DFT results

| formula | space group | system | functional | result |
|---|---|---|---|---|
| trigonal ordered GaTe₀.₁₂₅Se₀.₆₂₅S₀.₂₅ | P3m1 | neutral selenium-site vacancy (site 1 of 5), 48-atom cell | r²SCAN+D3(BJ) | mean outward displacement of first-shell atoms from the defect site -0.406 Å; largest displacement of a host atom 0.407 Å |
| rhombohedral As1 In6 N1 P4 | R3 | neutral indium-site vacancy (site 4 of 4), 24-atom cell | r2SCAN | mean outward displacement of first-shell atoms from the defect site -0.244 Å; largest displacement of a host atom 0.249 Å |
| tetragonal Mo1 Nb1 W6 | P4/mmm | neutral molybdenum-on-niobium antisite defect, 32-atom cell | r2SCAN | mean outward displacement of first-shell atoms from the defect site -0.018 Å; largest displacement of a host atom 0.018 Å |
| Ag2Ga3Al6 | R-3m | neutral Ga vacancy (site 2 of 2), 44-atom cell | r2SCAN | mean outward displacement of first-shell atoms from the defect site -0.057 Å; largest displacement of a host atom 0.171 Å |
| Sc2N | R-3m | neutral N vacancy (site 2 of 2), 24-atom cell | r2SCAN | mean outward displacement of first-shell atoms from the defect site 0.076 Å; largest displacement of a host atom 0.076 Å |
| triclinic As4 Zr7 | P1̄ | neutral arsenic-site vacancy (site 3 of 4), 44-atom cell | r2SCAN | mean outward displacement of first-shell atoms from the defect site 0.008 Å; largest displacement of a host atom 0.207 Å |
| hexagonal ordered Cs₂Rb₀.₅K₀.₅Sb | P6̄m2 | neutral potassium-on-rubidium antisite defect, 32-atom cell | r2SCAN | mean outward displacement of first-shell atoms from the defect site -0.056 Å; largest displacement of a host atom 0.056 Å |
| tetragonal Al2 Mn1 Pd1 | P4/mmm | neutral manganese-on-palladium antisite defect, 32-atom cell | r2SCAN | mean outward displacement of first-shell atoms from the defect site 0.006 Å; largest displacement of a host atom 0.053 Å |
| monoclinic Ni1 S4 Zr2 | Cm | neutral zirconium-on-nickel antisite defect, 35-atom cell | r2SCAN | mean outward displacement of first-shell atoms from the defect site 0.158 Å; largest displacement of a host atom 0.401 Å |
| rhombohedral As1 Bi2 Te1 | R3̄m | neutral arsenic-on-bismuth antisite defect, 32-atom cell | r2SCAN | mean outward displacement of first-shell atoms from the defect site -0.238 Å |
| tetragonal Ag1 Al2 Li1 S4 | I4̄2m | neutral sulfur-site vacancy, 40-atom cell | HSE06 | mean outward displacement of first-shell atoms from the defect site -0.381 Å; largest displacement of a host atom 1.441 Å |
| monoclinic ordered In₀.₅Ga₀.₅P₀.₅Sb₀.₅ | Cm | neutral indium-site vacancy (next to 1 P and 3 Sb), 36-atom cell | r2SCAN | mean outward displacement of first-shell atoms from the defect site -0.402 Å; largest displacement of a host atom 0.583 Å |
| orthorhombic ordered Si₀.₅Ge₀.₂₅Sn₀.₂₅ | Pmm2 | neutral tin-site vacancy, under +1.5% of biaxial strain in the (001) plane ({001} on the underlying tetragonal axes), 32-atom cell | PBEsol | mean outward displacement of first-shell atoms from the defect site -0.422 Å; largest displacement of a host atom 0.585 Å |
| monoclinic Ba2 I1 P7 | P2₁/m | neutral barium-site vacancy (next to 1 I and 10 P), 40-atom cell | r2SCAN | mean outward displacement of first-shell atoms from the defect site -0.011 Å; largest displacement of a host atom 0.172 Å |
| tetragonal As1 Cu3 Te4 | I4̄2m | neutral arsenic-site vacancy, 32-atom cell | r2SCAN | mean outward displacement of first-shell atoms from the defect site -0.175 Å; largest displacement of a host atom 0.181 Å |
| YCuSe2 | P3m1 | neutral Cu vacancy, 36-atom cell | r2SCAN | mean outward displacement of first-shell atoms from the defect site 0.027 Å; largest displacement of a host atom 0.051 Å |
| monoclinic Ni3 Pd1 Pt1 | C2/m | neutral platinum-on-nickel antisite defect (next to 5 Ni, 5 Pd and 1 Pt), 30-atom cell | r2SCAN | mean outward displacement of first-shell atoms from the defect site 0.052 Å; largest displacement of a host atom 0.087 Å |
| hexagonal Al3 Hf2 Ni1 | P6₃/mmc | neutral aluminum-on-nickel antisite defect, 36-atom cell | r2SCAN | mean outward displacement of first-shell atoms from the defect site 0.113 Å; largest displacement of a host atom 0.119 Å |
| orthorhombic Pt3 Sn2 | Cmcm | neutral tin-site vacancy (8-fold site), 30-atom cell | r2SCAN | mean outward displacement of first-shell atoms from the defect site -0.035 Å; largest displacement of a host atom 0.095 Å |
| tetragonal Cu2 Ni1 Si1 | I4̄m2 | neutral nickel-site vacancy, 32-atom cell | r2SCAN | mean outward displacement of first-shell atoms from the defect site -0.023 Å; largest displacement of a host atom 0.112 Å |
| orthorhombic Ga2 Pt1 Zr1 | Pnma | neutral platinum-on-zirconium antisite defect, 32-atom cell | r2SCAN | mean outward displacement of first-shell atoms from the defect site -0.005 Å; largest displacement of a host atom 0.123 Å |
| rhombohedral ordered PbS₀.₂₅Se₀.₂₅Te₀.₅ | R3̄m | neutral tellurium-on-lead antisite defect (next to 3 Se and 3 Te), 32-atom cell | r2SCAN | mean outward displacement of first-shell atoms from the defect site 0.099 Å; largest displacement of a host atom 0.768 Å |
| BaAu2AlSn | P4/nmm | neutral Sn-on-Au antisite (4-fold site), 30-atom cell | r2SCAN | mean outward displacement of first-shell atoms from the defect site 0.140 Å; largest displacement of a host atom 0.175 Å |
| orthorhombic Ca1 Hf1 O3 | Imma | neutral hafnium-site vacancy, 30-atom cell | r2SCAN | mean outward displacement of first-shell atoms from the defect site 0.101 Å; largest displacement of a host atom 0.187 Å |